When Sc6GaB2Al3N12 (space group P31m) is calculated with PBEsol, the heat of formation is -1.26 eV atom⁻¹. When the (11-20) facet of rhombohedral NaNCO (space group #160) (6.9 Å thick) is calculated with LDA, the average nearest-neighbor distance ⟨dNN⟩ is 1.467 angstrom, the z_max − z_min of the slab's atomic positions is 5.393 angstrom and the minimum interatomic distance is 1.184 angstrom.